Computed values

HSE06@PBE run on Mo1 Te2, nanosheet, double layer, interlayer rotation 180°, Te–Te eclipsed across the interface finished: computed electronic band gap = 1.5 eV
PBE+D3(BJ) run on Mg4 S2 Se1 Te1 (space group R3m), (1,1) superlattice finished: computed electronic band gap = 1.3 eV